Computed values

Calculations on the reaction WOCl4 → WOCl3* + Cl* on clean TiN (100) facet (1.16 nm² periodic slab model) with r2SCAN+rVV10 yield a d_TS(W–Cl) of the bond cleaved in the reaction of 3.51 angstrom, a lower limit of the transition-state imaginary frequency of 52 cm-1 and a ZPE(TS) − ZPE(separated reactants) of 0.02 eV.
With r2SCAN+rVV10, we obtain for the etch step *WCl + *Cl → WCl2(g) (the W is an adatom, and takes Cl from the terrace) on Cl-covered W(110) (0.9 Cl atoms per nm² on the terrace) (in-plane supercell area: 1.13 nm2) a W-Cl separation at the saddle point (bond formed in the reaction) of 2.85 angstrom, a W–Cl distance at the saddle point, shorter of two bonds broken by the reaction of 2.65 angstrom, a W-Cl interatomic distance at the saddle point, longer of two bonds the reaction breaks of 4.23 angstrom and a lower limit of the imaginary vibrational frequency at the transition state of 65 cm-1.